{"formula": "Rb3Ru2Cl9", "sg": "No. 194", "case": "at T = 300 K", "xc": "r²SCAN+rVV10", "lattice thermal conductivity κ_L [W/m-K]": 0.65, "lattice thermal conductivity κ_l in the absence of isotopic disorder [W/m-K]": 0.66, "phonon thermal conductivity κ_ph in grains of size 100 nm [W/m-K]": 0.57, "lattice thermal diffusivity (D_lat) [mm²/s]": 0.42, "C_V [MJ/(m³ K)]": 1.52, "heat-capacity-weighted mean anharmonic linewidth relative to frequency (%)": 4.3}
{"formula": "BiZn2ScO6", "sg": "No. 146", "case": "at T = 600 K", "xc": "r2SCAN meta-GGA", "lattice thermal conductivity κ_L [W/m-K]": 1.9, "lattice thermal conductivity κ_l in the absence of isotopic disorder [W/m-K]": 1.9, "phonon thermal conductivity κ_ph in grains of size 100 nm [W/m-K]": 1.6, "lattice thermal diffusivity (D_lat) [mm²/s]": 0.56, "C_V [MJ/(m³ K)]": 3.34, "heat-capacity-weighted mean anharmonic linewidth relative to frequency (%)": 7.6}
{"formula": "AgAlTeSe", "sg": "No. 9", "case": "at T = 300 K", "xc": "r²SCAN+rVV10", "lattice thermal conductivity κ_L [W/m-K]": 0.98, "lattice thermal conductivity κ_l in the absence of isotopic disorder [W/m-K]": 0.98, "phonon thermal conductivity κ_ph in grains of size 100 nm [W/m-K]": 0.72, "lattice thermal diffusivity (D_lat) [mm²/s]": 0.68, "C_V [MJ/(m³ K)]": 1.43, "heat-capacity-weighted mean anharmonic linewidth relative to frequency (%)": 3.9}
{"formula": "Mn2AlCr3Se8", "sg": "No. 166", "case": "at T = 300 K", "xc": "r2SCAN meta-GGA", "lattice thermal conductivity κ_L [W/m-K]": 9.6, "lattice thermal conductivity κ_l in the absence of isotopic disorder [W/m-K]": 9.9, "phonon thermal conductivity κ_ph in grains of size 100 nm [W/m-K]": 4.8, "lattice thermal diffusivity (D_lat) [mm²/s]": 5.4, "C_V [MJ/(m³ K)]": 1.78, "heat-capacity-weighted mean anharmonic linewidth relative to frequency (%)": 0.70}